Computed values

With r2SCAN ΔSCF on r2SCAN+rVV10 geometries, we obtain for a Cl atom (in AlCl2; bonded to Al, and to Ir of the surface) of the adsorbed product of the step AlCl3 → AlCl2* + Cl* on clean Ir(111) (adsorbate coverage of 0.98 per nm²) (remark: its lab check passed, but had no case like this; the product may have lower forms) a core-level Cl 2p3/2 binding energy (from the Fermi level, calibrated to one measured line) of 198.44 eV.